Calculated properties

an extra Ir atom in amorphous SiO2 of low density (charge 0, mean over cells' lowest sites) was studied in r2SCAN meta-GGA (remark: this method missed its lab check; the glass is a bond-switching model), where its nearest-neighbour distance from Ir equals 1.89 Å.